Simulation summary

According to HSE06, lanthanum on a lattice site in cubic diamond (carbon) (neutral, 1 unpaired electron) (remark: rough, as its electronic state depends on the k-points; the force constants are rough) has a spring constant for stretching between lanthanum and the closest carbon atom of 19.2 eV/Å² and a La–C stretching force constant for the 2nd to 4th nearest C atoms of 23.5 eV/Å².